First-principles data

Crystal, Symmetry, Method, Remark, Enthalpy of formation [eV/atom], lab value
tetragonal AlPS4 (aluminium thiophosphate), I-4, PBEsol+D3, doubtful: it includes the strain energy of another functional's geometry, -0.66, -
tetragonal Na2ZnO2 (sodium zinc oxide), I4/mmm, DFT (LDA), -, -1.53, "Na2ZnO2 (phase not stated): formation enthalpy -188 kcal/mol, or -1.63 eV/atom (298 K)"
rhombohedral Sr-Au-Al compound Sr2AuAl, R3m, RPA@r²SCAN, -, -0.44, -
orthorhombic La2CdSi (lanthanum cadmium silicide), Pmmm, optB88-vdW, -, -0.46, -
tetragonal Sn2Zn3Te5 (tin zinc telluride), I-4m2, BLYP, doubtful: it includes the strain energy of another functional's geometry, -0.31, -
RhCu2, I4/mmm, r²SCAN+rVV10, -, 0.07, -
cubic ordered SrS0.75Se0.25, Pm-3m, PET-MAD-S 1.6+D3(BJ) (machine-learned potential), -, -2.55, -
orthorhombic Ti-Ta-W compound TiTa2W3, Cmm2, DFT-HSE06, -, 0.02, -
orthorhombic BrCl2FPdRb2, Amm2, PET-MAD-S 1.6+D3(BJ) (machine-learned potential), -, -1.81, -
YAgGa2Al, I-4m2, DFT (LDA), -, -0.54, -
trigonal Sr-La-Pt-Zn compound SrLaPt2Zn2, P-3m1, MACE-MPA-0 (machine-learned potential), -, -0.82, -
rhombohedral F6InSb, R-3, optB88-vdW, doubtful: it includes the strain energy of another functional's geometry, -2.51, -
orthorhombic TiVRu2N2 (titanium vanadium ruthenium nitride), Imm2, DFT-HSE06, -, -0.59, -
monoclinic YAlN2 (yttrium aluminum nitride), P2/m, DFT-PBEsol, -, -1.32, -
rhombohedral AuAgCl6 (gold silver chloride), R-3, PET-MAD-S 1.6 (machine-learned potential), -, -0.34, -
CdZn3S4, Amm2, DFT-r2SCAN, -, -0.93, -